Simulation summary

| compound | system | method | remark | total electron-impact ionization cross section at 70 eV [Å²] | total electron-impact ionization cross section at 100 eV [Å²] | total electron-impact ionization cross section at 200 eV [Å²] | total electron-impact ionization cross section at 500 eV [Å²] | total electron-impact ionization cross section at 1000 eV [Å²] |
|---|---|---|---|---|---|---|---|---|
| gaseous SiCl2(NH3) | name: amminedichlorosilicon | binary-encounter-Bethe (BEB) theory on G0W0 levels//ωB97X-D3(BJ) | not checked against measurements | 14.2 | 13.4 | 10.1 | 5.73 | 3.42 |
| gaseous AgCl(C2H4) | name: chloro(ethylene)silver | binary-encounter-Bethe (BEB) theory on G0W0 levels//ωB97X-D3(BJ) | not checked against measurements | 14.8 | 14.5 | 11.7 | 6.99 | 4.27 |
| gaseous EtCpH | name: 1-ethylcyclopentadiene | binary-encounter-Bethe (BEB) theory on G0W0 levels//ωB97X-D3(BJ) | not checked against measurements | 18.4 | 17.7 | 13.9 | 8.07 | 4.87 |
| gaseous Ga(acac)3 | name: tris(acetylacetonato)gallium | binary-encounter-Bethe (BEB) theory on G0W0 levels//ωB97X-D3(BJ) | not checked against measurements | 51.1 | 50.6 | 41.4 | 25.1 | 15.5 |